Q: What does r2SCAN+rVV10 give for a gain peak (mostly the antisymmetric deformation of CH3 bonded to C) in the infrared difference spectrum (after less before, reacting groups only, field normal to the surface, 20 cm-1 line width) of the step O-H* + SiMe3(NEt2) → O-SiMe2(NEt2)* + CH4 on α-cristobalite SiO2(101) with 4.9 single silanols per nm² (1.6 nm² cell) (remark: such values missed their lab check in r2SCAN+rVV10; the product may have lower forms)?
A: The harmonic vibrational frequency is 1474 cm⁻¹.